| Compound | Space group | Case | Method | Mean outward relaxation of the nearest neighbours around the defect [Å] | max. displacement of host atoms [Å] |
|---|---|---|---|---|---|
| Al₈LaY₃ | P-4m2 | neutral antisite La on the Y sublattice (La_{Y}) (next to 12 Al and 4 Y), supercell of 24 atoms | PBE | 0.029 | 0.038 |
| Ge₃N₈SiSn₂ | Pm | neutral vacant Sn site (Va_{Sn}) (site 2 of 2), supercell of 28 atoms | PBE | -0.002 | 0.355 |
| Mo2S2SeTe | P3m1 | neutral Se-on-Mo antisite (next to 3 S and 3 Te), 24-atom cell | rVV10 | 0.161 | 0.228 |
| CdMg₃O₆Zn₂ | P3m1 | neutral vacant Zn site (Va_{Zn}) (site 2 of 2), supercell of 36 atoms | PBE | 0.376 | 0.411 |
| BiCoZr | F-43m | neutral vacant Co site (Va_{Co}), supercell of 48 atoms | PBE | -0.026 | 0.034 |
| FeMnNiPt | P4mm | neutral vacant Mn site (Va_{Mn}), supercell of 32 atoms | PBEsol | -0.037 | 0.132 |
| NbS₄W | P-6m2 | neutral vacant Nb site (Va_{Nb}), supercell of 24 atoms | PBE+D3(BJ) | 0.028 | 0.060 |
| alpha-boron | - | neutral single vacancy (Va_{B}) (7-fold site), supercell of 48 atoms | r2SCAN | 0.040 | 0.158 |
| Mo2SeTe3 | P-6m2 | neutral Mo vacancy (site 1 of 3), 36-atom cell | rev-vdW-DF2 | -0.091 | 0.107 |